{"compound": "cubic HfO2", "space_group": "Fm-3m, cubic", "measured": "HfO2 (monoclinic, P21/c): formation enthalpy = -1113 kJ/mol (298 K)", "method": "DFT (PBEsol)", "formation energy [eV/atom]": -3.62}
{"compound": "In2GaP2As", "space_group": "Cm, monoclinic", "method": "PBE+D3(BJ)", "remark": "doubtful: it includes the strain energy of another functional's geometry", "formation energy [eV/atom]": -0.21}